First-principles data

tetragonal thallium copper sulfide TlCuS [P4/nmm, no. 129]
functional: DFT (r2SCAN)
K0: 26 GPa

SnGeTe2 [Pmc21]
functional: r²SCAN+rVV10
density ρ: 6.13 g/cm^3
ΔE vs. competing phases: 44 meV atom⁻¹
cohesive energy of the solid: 3.27 eV per atom

NaSc2PS2 [R-3m]
functional: r²SCAN+rVV10
formation energy per atom: -1.89 eV per atom

ZnFeSe2 [R3m]
functional: HSEsol
formation energy per atom: -0.72 eV per atom

orthorhombic scandium hafnium nitride ScHf2N3 [Immm, no. 71]
functional: DFT-PBEsol
K0: 262 GPa

orthorhombic ZnAlAsSe [Pmn21, no. 31]
functional: r²SCAN+rVV10
net spin moment: 0.00 μ_B/atom

Sr4La4Al7ReO24 [P-43m]
functional: DFT (r2SCAN)
formation energy per atom: -3.28 eV per atom

CoAsTe [P213]
functional: r²SCAN+rVV10
shear modulus: 96 GPa
elastic modulus: 227 GPa

tetragonal lithium niobium oxide LiNb8O10 [I41/amd, no. 141]
functional: DFT (r2SCAN)
shear modulus: 68 GPa
elastic modulus: 181 GPa

Ti2AuN [P63/mmc]
functional: DFT (r2SCAN)
density ρ: 9.55 g/cm^3
ΔE vs. competing phases: 38 meV atom⁻¹
cohesive energy of the solid: 5.60 eV per atom
DOS at the Fermi level: 0.37 per eV per atom

triclinic Sb8Se9S3 (0 1 2) surface [P-1, no. 2]
functional: r²SCAN+rVV10
surface energy γ: 0.28 J/m²

tetragonal MgSiN2 [P41212, no. 92]
functional: r²SCAN, of the electrons alone, at long wavelengths
double refraction: 0.024
refractive index: 2.004

trigonal K4BC7SCl [P3m1, no. 156]
functional: G0W0 from r²SCAN
theoretical Eg^dir (G0W0+SOC): 1.06 eV
theoretical ΔEg (direct minus fundamental, SOC-corrected G0W0): 0.58 eV

cubic potassium lead germanide K4PbGe3 [P-43n, no. 218], temperature: 300
functional: Boltzmann equation in PET-MAD, on a structure that the potential relaxed and DFT didn't
off-diagonal share of the lattice thermal conductivity at room temperature in an MLIP-based BTE calculation: 52.26 %
four-phonon scattering rate normalized to the total rate for heat-carrying phonons at room temperature (BTE with MLP force constants): 18.5 %
thermal-conductivity-weighted median phonon mean free path at room temperature from the BTE with a machine-learning interatomic potential: 16.3 nm
lattice contribution to the a-axis thermal conductivity at room temperature (MLFF + BTE): 0.25 W m-1 K-1
MLIP-BTE κl ∥ b at room temperature: 0.25 W m-1 K-1
lattice thermal conductivity along the c axis at room temperature (BTE, MLIP): 0.25 W m-1 K-1

Ca3Mg2Cu2As4 [P-3m1], carriers: electrons
functional: a thermal average over PBEsol's bands (fitted to HSE06's)
n-type conductivity effective mass from HSE06 bands: 0.450 m_e

trigonal cobalt aluminum oxide Co4Al2O9 [P-3c1, no. 165]
functional: DFT (r2SCAN)
density ρ: 5.66 g/cm^3
ΔE vs. competing phases: 33 meV atom⁻¹
cohesive energy of the solid: 5.40 eV per atom